First-principles data

## Sr2MgRhZn6 (space group R-3m)
r2SCAN results
formation energy: -0.25 eV/atom

## CuMnBr6 (space group C2/m)
r2SCAN+U+rVV10 results
formation energy: -0.51 eV/atom

## TlCdO(AsO4) (space group C2/c)
r2SCAN results
formation energy: -1.19 eV/atom

## Na2TlNpBr8 (space group P2/m)
r2SCAN+rVV10 results
formation energy: -1.41 eV/atom

## Pr2Co7B3 (space group P6/mmm)
r2SCAN results
formation energy: -0.18 eV/atom

## Sr2NdCu2GaO7 (space group Ima2)
r2SCAN+U results
formation energy: -2.40 eV/atom

## SrSnS2 (space group P4/mmm)
r2SCAN+rVV10 results
formation energy: -1.46 eV/atom

## Rb3OsH7 (space group Fmm2)
r2SCAN results
formation energy: -0.33 eV/atom

## Na2Sn5Br12 (space group C2/m)
r2SCAN+rVV10 results
formation energy: -0.97 eV/atom

## K2HfSeS2 (space group Cmcm)
r2SCAN+rVV10 results
formation energy: -1.68 eV/atom

## Tl2AgSbSe4 (space group C2)
r2SCAN+rVV10 results
formation energy: -0.27 eV/atom

## ScZr2Ni (space group P4mm)
r2SCAN results
formation energy: -0.17 eV/atom